First-principles data

r²SCAN run on Hf3ZrN2 in Pm, (101) surface finished: surface energy σ = 2.33 J/m2
r²SCAN run on Nb3N2 in R-3c, (11-20) surface finished: surface energy σ = 2.69 J/m2
r²SCAN run on LaSc2Se4 in Cmcm, (023) surface finished: surface energy σ = 0.61 J/m2
r2SCAN+rVV10 run on Zn2InBi5 in Cm, (130) surface finished: surface energy σ = 0.46 J/m2
r²SCAN run on Ba5Sb3 in P63/mcm, (11-21) surface finished: surface energy σ = 0.51 J/m2
r²SCAN run on PrMnGe in P4/nmm, no. 129, (103) slab finished: surface energy σ = 1.31 J/m2
r²SCAN run on CuSb in P63/mmc, (10-10) surface finished: surface energy σ = 0.44 J/m2
r²SCAN run on Fe2Rh in Cmcm, no. 63, (131) slab finished: surface energy σ = 2.34 J/m2